We ran HSE06 on Mg4IrPtAl2 (11-20) (P-6m2) (8.6 Å thick film) and found that its density of states within about 0.2 eV of the Fermi level is 0.458 states/eV per atom. We ran PBEsol on a film, in (010) orientation, of Ti4In (~8 Å slab cut parallel to the {001} planes of the tetragonal parent structure) (remark: doubtful: the cells may be in different spin or electronic states, so their differences needn't come from the stated change) and found that its density of states within about 0.2 eV of the Fermi level is 1.813 states/eV per atom. We ran r2SCAN+D3(BJ) on Sc2BiSe (10-10) (R-3m) (6.9 Å thick film) and found that its density of states within about 0.2 eV of the Fermi level is 0.693 states/eV per atom. We ran HSE12s on the (100) surface of Zr2Co2Al (Immm) (8.0 Å film) and found that its density of states within about 0.2 eV of the Fermi level is 0.601 states/eV per atom.